## RuOsPO5 in C2/c
r2SCAN results
mean distance from Os to its 6 nearest neighbours: 2.091 Å
mean distance from Ru to its 6 nearest neighbours: 2.100 Å